First-principles data

Crystal	Space group	System	Method	Remark	Result
tetragonal Co₃Ga	I4/mmm, no. 139	-	MGGAC	-	net magnetization 1.15 μB/atom
monoclinic Pt₄Zn₃Ga	C2/m, no. 12	Tl_Ga, 1 of 4 replaced	r2SCAN meta-GGA	-	N(E) within ~0.4 eV of EF 0.211 states/eV per atom
rhombohedral Sr₂BiNbO₆	R3, no. 146	Oᵢ×, 30 atoms per supercell	DFT (PBEsol)	-	lowest photon energy hν with α ≥ 10 μm⁻¹ 3.068 eV; power reflection coefficient at 589 nm 19.80 %; n at 589 nm 2.587; imaginary refractive index (589 nm) 0.188; n at 193 nm 1.993; imaginary refractive index (193 nm) 1.289
triclinic La₆PtSe₃S₂	P1̄, no. 2	V_Se× (site 2 of 2), pure-element reservoirs, 36-atom supercell	r2SCAN meta-GGA	-	formation energy E_f 5.10 eV
orthorhombic Cu₂ZnSiS₄	Pmn2₁, no. 31	Sn_Cu, 1 of 8 replaced	BEEF-vdW	doubtful: it includes the strain energy of another functional's geometry	substitution energy E_sub 2.44 eV
rhombohedral Zr₂InC	R3̄m, no. 166	Ag_In, 1 of 7 replaced	r2SCAN meta-GGA	-	length of lattice vector a 3.351 angstrom; c-axis lattice parameter 22.51 angstrom; average nearest-neighbor distance at the 12-coordinate dopant site 3.220 angstrom; per-atom volume change ΔV/V0 -0.706 %
triclinic Sn₂Ge₄SeTe₅	P1, no. 1	V_Te× (site 3 of 5), pure-element reservoirs, 24-atom supercell	WC	doubtful: it includes the strain energy of another functional's geometry	formation energy E_f 1.86 eV
tetragonal CuGaSiSe₄	I4̄, no. 82	Cd_Ga, 1 of 5 replaced	r2SCAN+SOC	-	substitution energy E_sub 0.83 eV
Y4GeSnSe2	I-4m2	neutral Se-on-Ge antisite, 32-atom cell	HSE06 hybrid DFT	-	N(E) within ~0.4 eV of EF 0.159 states/eV per atom
BaAsF	Cmcm	(001) surface, 4.3 Å film	r2SCAN+SOC	-	N(E) within ~0.2 eV of EF 0.998 states/eV per atom
Nb7Ru	I4/mmm	(100) surface, 9.1 Å film	HSE12s	-	N(E) within ~0.2 eV of EF 0.806 states/eV per atom
tetragonal Mn₂Fe₂Ni₃	I4mm, no. 107	Cu_Ni (next to 4 Mn and 8 Ni), doped with 16.7% copper	r2SCAN meta-GGA	doubtful: it relaxed to a cell whose proportions differ from the given one's by over 8%	N(E) within ~0.4 eV of EF 0.686 states/eV per atom; spin polarization P close to the Fermi level -58.86 %; total spin magnetic moment of the cell 30.21 Bohr magnetons; maximum local spin moment 3.682 Bohr magnetons
Ca2Mn3ReO16	Cm	-	r2SCAN+rVV10	-	average volume per atom 14.4 A^3/atom
Li2RaSnSe4	I-42m	-	PET-MAD-S 1.6 (machine-learned potential)	-	Voigt–Reuss–Hill shear modulus 14.32 GPa; modulus of elasticity (Hill average) 38.03 GPa; elastic stiffness c11 57.02 GPa; elastic stiffness c12 26.95 GPa; elastic stiffness c13 28.84 GPa; elastic stiffness c33 48.44 GPa
MoRh2Zn	P4/mmm	neutral Zn-on-Mo antisite, 32-atom cell	r2SCAN meta-GGA	-	N(E) within ~0.4 eV of EF 0.531 states/eV per atom
orthorhombic Mn₃FeNi₁₂	Cmmm, no. 65	-	BEEF-vdW	-	N(E) within ~0.4 eV of EF 0.892 states/eV per atom; spin polarization P close to the Fermi level -12.61 %; maximum local spin moment 3.339 Bohr magnetons